DFT results

B4 GaN with 4.17% P occupancy of the anion site, monodomain state, Ga48P2N46 cell at its equilibrium lattice parameters by hybrid DFT (HSE06) (remark: not checked against measurements) => stiffness coefficient C11 351 GPa, stiffness coefficient C12 128 GPa, stiffness coefficient C13 92 GPa, stiffness coefficient C33 387 GPa, stiffness coefficient C44 96 GPa
wurtzite GaN with La on 33.3% of the cation sites, (0001) film at 0% biaxial strain, one quasi-random Ga32La16N48 cell, single domain by r2SCAN+rVV10 (remark: not checked against measurements) => stiffness coefficient C11 174 GPa, stiffness coefficient C12 101 GPa, stiffness coefficient C13 102 GPa, stiffness coefficient C33 211 GPa, stiffness coefficient C44 34 GPa
ZrO2 (Pca2₁) doped with Ce at 6.25% of the cation sublattice, (111)-oriented film, ε = +2% (biaxial), one Zr30Ce2O64 special quasirandom structure, monodomain, x1 along the long cell axis, x3 along P referenced to fluorite by DFT-PBEsol (remark: not checked against measurements) => stiffness coefficient C11 285 GPa, stiffness coefficient C22 352 GPa, stiffness coefficient C33 349 GPa, stiffness coefficient C23 114 GPa, stiffness coefficient C13 84 GPa, stiffness coefficient C12 107 GPa
HfO2:Eu (Pca2₁, 6.25% cation-site substitution, 1.56% of O sites vacant for charge balance), fully relaxed (zero stress), one Hf30Eu2O63 SQS realization, single ferroelectric domain, Voigt axes 1 ∥ long lattice vector and 3 ∥ P counted from fluorite by DFT-PBEsol (remark: not checked against measurements) => stiffness coefficient C11 365 GPa, stiffness coefficient C22 374 GPa, stiffness coefficient C33 370 GPa, stiffness coefficient C23 125 GPa, stiffness coefficient C13 115 GPa, stiffness coefficient C12 146 GPa
gadolinium-doped wurtzite GaN (8.33% of cation sites), (0001) monodomain film, in-plane biaxial strain +1%, a single quasi-random Ga44Gd4N48 configuration by DFT (r2SCAN) (remark: not checked against measurements) => stiffness coefficient C11 302 GPa, stiffness coefficient C12 118 GPa, stiffness coefficient C13 100 GPa, stiffness coefficient C33 317 GPa, stiffness coefficient C44 88 GPa
polar orthorhombic Hf0.5Zr0.5O2 (Pca2₁) with N on 3.12% of anion sites, charge-compensated by vacancies on 1.56% of O sites, (001)-oriented film, ε = 0% (biaxial), one Hf16Zr16O61N2 special quasirandom structure, monodomain, x1 along the long cell axis, x3 along P referenced to fluorite by DFT-PBEsol (remark: not checked against measurements) => stiffness coefficient C11 379 GPa, stiffness coefficient C22 383 GPa, stiffness coefficient C33 386 GPa, stiffness coefficient C23 132 GPa, stiffness coefficient C13 119 GPa, stiffness coefficient C12 151 GPa
Be-Ge co-doped wurtzite AlN with 4.17% Be and 4.17% Ge on the cation sites, stress-free, Al44Be2Ge2N48 SQS supercell, one configuration, monodomain by DFT-PBEsol (remark: not checked against measurements) => stiffness coefficient C11 376 GPa, stiffness coefficient C12 134 GPa, stiffness coefficient C13 105 GPa, stiffness coefficient C33 355 GPa, stiffness coefficient C44 110 GPa
polar orthorhombic (Pca21) HfO2 with Si on 3.12% of the cation sites and Ti on 3.12% of the cation sites, stress-free, one quasi-random Hf30SiTiO64 cell, single domain, axis 1 the long one and 3 along the polarization as counted from fluorite by hybrid DFT (HSE06) (remark: not checked against measurements) => stiffness coefficient C11 273 GPa, stiffness coefficient C22 394 GPa, stiffness coefficient C33 389 GPa, stiffness coefficient C23 126 GPa, stiffness coefficient C13 66 GPa, stiffness coefficient C12 106 GPa
ZrO2:Y (Pca2₁, 12.5% cation-site substitution, 3.12% of O sites vacant for charge balance), fully relaxed (zero stress), one Zr28Y4O62 SQS realization, single ferroelectric domain, Voigt axes 1 ∥ long lattice vector and 3 ∥ P counted from fluorite by r2SCAN+rVV10 (remark: not checked against measurements; a more distorted form of the stress-free polar phase is lower) => stiffness coefficient C11 339 GPa, stiffness coefficient C22 364 GPa, stiffness coefficient C33 376 GPa, stiffness coefficient C23 132 GPa, stiffness coefficient C13 118 GPa, stiffness coefficient C12 144 GPa
wurtzite AlN with In on 8.33% of the cation sites, stress-free, one quasi-random Al44In4N48 cell, single domain by DFT (r2SCAN) (remark: not checked against measurements) => stiffness coefficient C11 384 GPa, stiffness coefficient C12 135 GPa, stiffness coefficient C13 104 GPa, stiffness coefficient C33 371 GPa, stiffness coefficient C44 114 GPa
yttrium-doped wurtzite Al0.75Sc0.25N (12.5% of cation sites), stress-free, Al30Sc12Y6N48 SQS supercell, one configuration, monodomain by DFT (r2SCAN) (remark: not checked against measurements) => stiffness coefficient C11 276 GPa, stiffness coefficient C12 144 GPa, stiffness coefficient C13 126 GPa, stiffness coefficient C33 205 GPa, stiffness coefficient C44 95 GPa
wurtzite GaN with Be on 8.33% of the cation sites and Sn on 8.33% of the cation sites, stress-free, one quasi-random Ga40Be4Sn4N48 cell, single domain by DFT-PBEsol (remark: not checked against measurements) => stiffness coefficient C11 331 GPa, stiffness coefficient C12 122 GPa, stiffness coefficient C13 91 GPa, stiffness coefficient C33 360 GPa, stiffness coefficient C44 87 GPa
wurtzite AlN with Mg on 8.33% of the cation sites and Hf on 8.33% of the cation sites, (0001) film at +2% biaxial strain, one quasi-random Al40Mg4Hf4N48 cell, single domain by r2SCAN+rVV10 (remark: not checked against measurements) => stiffness coefficient C11 328 GPa, stiffness coefficient C12 119 GPa, stiffness coefficient C13 114 GPa, stiffness coefficient C33 246 GPa, stiffness coefficient C44 119 GPa
Hf0.5Zr0.5O2:Ba (Pca2₁, 3.12% cation-site substitution, 1.56% of O sites vacant for charge balance), fully relaxed (zero stress), one Zr16Hf15BaO63 SQS realization, single ferroelectric domain, Voigt axes 1 ∥ long lattice vector and 3 ∥ P counted from fluorite by DFT-PBEsol (remark: not checked against measurements) => stiffness coefficient C11 357 GPa, stiffness coefficient C22 351 GPa, stiffness coefficient C33 353 GPa, stiffness coefficient C23 117 GPa, stiffness coefficient C13 109 GPa, stiffness coefficient C12 137 GPa
polar orthorhombic (Pca21) ZrO2 with Mg on 3.12% of the cation sites and Nb on 6.25% of the cation sites, stress-free, one quasi-random Zr29Nb2MgO64 cell, single domain, axis 1 the long one and 3 along the polarization as counted from fluorite by r2SCAN+rVV10 (remark: not checked against measurements) => stiffness coefficient C11 358 GPa, stiffness coefficient C22 379 GPa, stiffness coefficient C33 368 GPa, stiffness coefficient C23 121 GPa, stiffness coefficient C13 101 GPa, stiffness coefficient C12 136 GPa
Ca-Hf co-doped wurtzite AlN with 16.7% Ca and 16.7% Hf on the cation sites, (0001) monodomain film, in-plane biaxial strain +1%, a single quasi-random Al32Ca8Hf8N48 configuration by DFT (LDA) (remark: not checked against measurements) => stiffness coefficient C11 265 GPa, stiffness coefficient C12 133 GPa, stiffness coefficient C13 120 GPa, stiffness coefficient C33 192 GPa, stiffness coefficient C44 87 GPa